LaNbSi3 in P63/mmc | PET-MAD-S 1.6 (machine-learned potential) | volume: 19.4 Å³ per atom
W2Fe3P in P63/mmc, (10-10) surface, 8.2 Å film | DFT-HSE06 | net moment: 1.31 μB per atom
Pb2SeTe in I41/amd | DFT-HSE06 | median energy of the optical transitions: 2.622 eV
tetragonal Ti₃Au₄Al in I4/mmm, (100) surface plane, film thickness 4.4 Å | PBEsol+SOC | surface energy: 1.54 J/m²
Ca2LaAgF8 in I4/mmm, Sr substituting for Ca, 1 in 4 | MACE-MPA-0 (machine-learned potential) | substitution energy: -0.10 eV
tetragonal Ti₈N₄O in P4̄m2, neutral N monovacancy (VN) (site 3 of 3), supercell size: 26 atoms | DFT-PBEsol | density of states within about 0.4 eV of the Fermi level: 0.634 states/eV per atom
tetragonal ordered Mg₀.₅Zn₀.₅O in I4̄2d, Li replacing Zn (LiZn), +0.75% equibiaxial strain parallel to (001), Li doping level 25% | DFT-PBEsol | lattice constant a: 4.576 Å | lattice constant c: 8.981 Å | mean distance from the doped site to its 4 nearest neighbours: 1.987 Å | change in volume per atom: -0.997 %
tetragonal TiTa₄W₅ in P4/mmm | PET-MAD-S 1.6 (machine-learned potential) | shear modulus (Hill average): 50.37 GPa | Young's modulus (Hill average): 138.9 GPa | elastic constant C11: 249.3 GPa | elastic constant C12: 161.6 GPa | elastic constant C13: 164.5 GPa | elastic constant C33: 242.7 GPa
monoclinic La₄Ni₃PdZn₂ in Cm | DFT-PBEsol | bulk modulus: 82 GPa
Y2ZrCo2 in Immm | optPBE-vdW (remark: doubtful: it includes the strain energy of another functional's geometry) | energy of formation: -0.27 eV per atom
orthorhombic Ta₅Tl₃ in Cmmm | PET-OMat-S (machine-learned potential) | energy of formation: 0.46 eV per atom
tetragonal MgMoPt₆ in P4/mmm, neutral Pt monovacancy (VPt) (next to 4 Mo and 8 Pt), supercell size: 32 atoms | DFT-r2SCAN | density of states within about 0.4 eV of the Fermi level: 0.633 states/eV per atom
monoclinic Ge₂SbTe₄ in C2/m, (110) surface plane, film thickness 3.9 Å | DFT-PBEsol | surface energy: 0.27 J/m²
hexagonal Bi₃Se₃O in P6₃/m, (0001) surface plane, film thickness 9.0 Å | DFT-HSE06 | density of states within about 0.2 eV of the Fermi level: 0.247 states/eV per atom
LaPdBi2 in P4/nmm, (100) surface, 9.3 Å film | r²SCAN+SOC | surface energy: 0.68 J/m²
rhombohedral BaSrCdHg₃ in R3m | AM05 | density of states within about 0.4 eV of the Fermi level: 0.682 states/eV per atom